{"compound": "Ge₆SSe₄Te", "space_group": "P3m1", "system": "neutral V(Te), supercell size: 48 atoms, reference: pure elements", "method": "rev-vdW-DF2", "remark": "doubtful: it includes the strain energy of another functional's geometry", "formation energy E_f [eV]": 2.44}
{"compound": "scandium gallium aluminum nitride (Sc₃GaAl₄N₈)", "space_group": "Cm", "system": "neutral Cuᵢ, supercell size: 32 atoms, reference: pure elements", "method": "PBEsol", "formation energy E_f [eV]": 4.85}
{"compound": "scandium indium aluminum nitride (ScIn₂AlN₄)", "space_group": "Amm2", "system": "neutral V(In), supercell size: 32 atoms, reference: pure elements", "method": "HSE06", "remark": "doubtful: it includes the strain energy of another functional's geometry", "formation energy E_f [eV]": 6.15}
{"compound": "copper gallium aluminum oxide (CuGa₄AlO₈)", "space_group": "F4̄3m", "system": "neutral Al(Ga), supercell size: 28 atoms, reference: pure elements", "method": "r2SCAN", "formation energy E_f [eV]": -2.99}
{"compound": "yttrium scandium indium nitride (YSc₄InN₆)", "space_group": "Pm", "system": "neutral V(Sc) (site 4 of 4), supercell size: 24 atoms, reference: pure elements", "method": "r2SCAN", "formation energy E_f [eV]": 10.37}
{"compound": "Ga5AlN4As2", "space_group": "Cm", "system": "neutral Ga vacancy (site 3 of 5), 36-atom cell, from the pure elements", "method": "PBEsol", "formation energy E_f [eV]": 2.50}
{"compound": "GaAl₅P₃As₃", "space_group": "Pm", "system": "neutral V(P) (site 2 of 3), supercell size: 24 atoms, reference: pure elements", "method": "HSE06", "remark": "doubtful: it includes the strain energy of another functional's geometry", "formation energy E_f [eV]": 4.36}
{"compound": "rubidium scandium chromium oxide (RbScCr₂O₈)", "space_group": "C2/m", "system": "neutral Liᵢ, supercell size: 36 atoms, reference: pure elements", "method": "r2SCAN", "remark": "doubtful", "formation energy E_f [eV]": -2.20}
{"compound": "Na3Ca2TaO6", "space_group": "Fddd", "system": "neutral Cu interstitial, 24-atom cell, from the pure elements", "method": "BLYP", "remark": "doubtful: it includes the strain energy of another functional's geometry", "formation energy E_f [eV]": 5.50}
{"compound": "Zr₂Nb₂CN", "space_group": "P4mm", "system": "neutral C(N), supercell size: 24 atoms, reference: pure elements", "method": "WC", "remark": "doubtful: it includes the strain energy of another functional's geometry", "formation energy E_f [eV]": 1.52}
{"compound": "lanthanum orthoniobate", "space_group": "P2/c", "system": "neutral Cuᵢ, supercell size: 24 atoms, reference: pure elements", "method": "PBEsol", "formation energy E_f [eV]": 3.33}
{"compound": "Ga3Al3N5P", "space_group": "Cm", "system": "neutral N vacancy (site 4 of 5), 36-atom cell, from the pure elements", "method": "LDA", "remark": "doubtful: it includes the strain energy of another functional's geometry", "formation energy E_f [eV]": 5.00}
{"compound": "indium aluminum arsenide (In₄AlAs₅)", "space_group": "Cm", "system": "neutral Al(In) (site 1 of 2), supercell size: 30 atoms, reference: pure elements", "method": "PET-OMat-S (machine-learned potential)", "formation energy E_f [eV]": -0.43}
{"compound": "rubidium oxide (RbO₈)", "space_group": "P4/mmm", "system": "neutral V(O), 36-atom supercell, O-rich conditions", "method": "HSE06+D3(BJ)", "remark": "doubtful: it includes the strain energy of another functional's geometry", "formation energy E_f [eV]": 0.03}
{"compound": "SrLaRh2N2", "space_group": "P-4m2", "system": "neutral N interstitial, 24-atom cell, from the pure elements", "method": "LDA", "remark": "doubtful: it includes the strain energy of another functional's geometry", "formation energy E_f [eV]": 0.42}
{"compound": "Cd₅HgSeTe₅", "space_group": "P3m1", "system": "neutral V(Cd) (site 4 of 5), supercell size: 36 atoms, reference: pure elements", "method": "r2SCAN", "formation energy E_f [eV]": 2.72}
{"compound": "intermetallic SrMg₂Au₄Al", "space_group": "R3̄m", "system": "neutral V(Mg), supercell size: 32 atoms, reference: pure elements", "method": "PET-OMat-S (machine-learned potential)", "formation energy E_f [eV]": 1.30}
{"compound": "indium aluminum nitride (In₅AlN₆)", "space_group": "P3m1", "system": "neutral Al(In) (site 4 of 5), supercell size: 36 atoms, reference: pure elements", "method": "LDA", "remark": "doubtful: it includes the strain energy of another functional's geometry", "formation energy E_f [eV]": -2.68}
{"compound": "NaAlP₂Se₆", "system": "neutral V(Na) in a sheet, supercell size: 40 atoms, reference: pure elements", "method": "PBEsol", "formation energy E_f [eV]": 3.13}
{"compound": "Ba3FeTa2O9", "space_group": "P-3m1", "system": "neutral Ba vacancy (site 1 of 2), 30-atom cell, from the pure elements", "method": "WC", "remark": "doubtful: it includes the strain energy of another functional's geometry", "formation energy E_f [eV]": 6.05}
{"compound": "tantalum niobium tungsten carbide (Ta₂NbW₃C₆)", "space_group": "Cm", "system": "neutral V(W) (site 3 of 3), supercell size: 24 atoms, reference: pure elements", "method": "GAM", "remark": "doubtful: it includes the strain energy of another functional's geometry", "formation energy E_f [eV]": 4.37}
{"compound": "intermetallic CrCo₃", "space_group": "P4/mmm", "system": "neutral V(Co) (next to 8 Co and 4 Cr), 32-atom supercell, Co-rich conditions", "method": "PET-OMat-S (machine-learned potential)", "formation energy E_f [eV]": 1.97}
{"compound": "RbNaIrF6", "space_group": "P312", "system": "neutral Na interstitial, 27-atom cell, from the pure elements", "method": "r2SCAN", "remark": "doubtful", "formation energy E_f [eV]": -3.13}
{"compound": "CaMo₂Ge₂C", "space_group": "P4/mmm", "system": "neutral V(Mo), supercell size: 24 atoms, reference: pure elements", "method": "N12", "remark": "doubtful: it includes the strain energy of another functional's geometry", "formation energy E_f [eV]": 3.29}
{"compound": "Sr2AgGa3Ge4", "space_group": "P-4m2", "system": "neutral Ag-on-Ga antisite (5-fold site), 30-atom cell, from the pure elements", "method": "PET-OMat-S (machine-learned potential)", "formation energy E_f [eV]": -0.04}
{"compound": "intermetallic PtIn₅", "space_group": "I4/mcm", "system": "neutral V(Pt), 24-atom supercell, Pt-rich conditions", "method": "HSE06", "remark": "doubtful: it includes the strain energy of another functional's geometry", "formation energy E_f [eV]": 2.28}
{"compound": "B₆P₂AsSb₃", "space_group": "P3m1", "system": "neutral Sbᵢ, supercell size: 48 atoms, reference: pure elements", "method": "SOGGA", "remark": "doubtful: it includes the strain energy of another functional's geometry", "formation energy E_f [eV]": 5.79}
{"compound": "intermetallic UPdCu₄", "space_group": "F4̄3m", "system": "neutral V(Pd), supercell size: 24 atoms, reference: pure elements", "method": "PBEsol", "formation energy E_f [eV]": 3.00}
{"compound": "calcium rhodium nickel antimonide (Ca₂RhNi₃Sb₄)", "space_group": "P4̄m2", "system": "neutral V(Sb) (site 3 of 3), supercell size: 30 atoms, reference: pure elements", "method": "LDA", "remark": "doubtful: it includes the strain energy of another functional's geometry", "formation energy E_f [eV]": 3.64}
{"compound": "In₄PAs₂Sb", "space_group": "P4̄2m", "system": "neutral Sb(P), supercell size: 32 atoms, reference: pure elements", "method": "r2SCAN+SOC", "remark": "doubtful: it includes the strain energy of another functional's geometry", "formation energy E_f [eV]": 0.22}
{"compound": "HfTi4C5", "space_group": "I4/mmm", "system": "neutral C vacancy (next to 4 Hf and 2 Ti), 50-atom cell, from the pure elements", "method": "HSE06", "remark": "doubtful: it includes the strain energy of another functional's geometry", "formation energy E_f [eV]": 0.51}
{"compound": "intermetallic Hf₂MnIr", "space_group": "Fm3̄m", "system": "neutral V(Hf), supercell size: 32 atoms, reference: pure elements", "method": "r2SCAN", "formation energy E_f [eV]": 4.53}